| Compound | Space group | Case | Method | Result |
|---|---|---|---|---|
| Ba8ZrTi7O24 | I4mm | - | r2SCANh | calculated VBM–CBM gap 3.11 eV |
| sulvanite-type TaCu3Te4 | - | temperature: 300 | derived from AMSET without the carriers' screening of phonons (r2SCAN's bands fitted to HSE06's, with spin-orbit coupling), and from the phonons' Boltzmann equation (r2SCAN) | ZT_max (p-type, T = 600 K, κph scaled from 300 K) 0.7 |
| V3TaO10 | P4/n, No. 85 | - | r2SCAN+rVV10 | formation enthalpy -2.65 eV/atom |
| ZnRh2 | Immm, No. 71 | - | DFT-r2SCAN | mass per unit volume 10.97 g cm⁻³; E_hull (compound itself excluded from the hull) 105 meV per atom; cohesion energy 4.28 eV/atom; Fermi-level density of states 0.99 per eV per atom |
| Bi8Se | P-3m1, No. 164 | - | r2SCAN+rVV10 | mass per unit volume 9.85 g cm⁻³; E_hull (compound itself excluded from the hull) 90 meV per atom; cohesion energy 2.55 eV/atom; Fermi-level density of states 0.77 per eV per atom |
| B2 YRh | Pm-3m | spin-orbit: if heavy | DFT-r2SCAN | 300 K resistivity of 8-nm-wide square nanowires from r2SCAN, corrected for spin-orbit interaction where applicable 18.6 μΩ-cm |
| Pd3NiO8 | R-3m, No. 166 | - | r2SCANh | calculated Eg (direct) 2.55 eV; mass per unit volume 5.80 g cm⁻³ |
| Cu3Na3SeS2 | Cmcm, No. 63 | - | DFT-HSE06 | calculated Eg (direct) 1.46 eV; calculated fundamental gap including spin–orbit effects 1.45 eV |
| PdSiS3 (10-1) surface | C2/m, No. 12 | - | r2SCAN+rVV10 | γ_surf 0.18 J/m2 |
| SnZnN2 | P-4m2, No. 115 | - | DFT-HSE06 | net magnetic moment μ 0.00 μ_B/atom |
| MgZnC2N4 | I-42d, No. 122 | - | DFT-HSE06 | calculated Eg (direct) 4.73 eV |
| Y3GeSe2 | Immm, No. 71 | - | DFT-r2SCAN | average volume per atom 24.6 A^3/atom |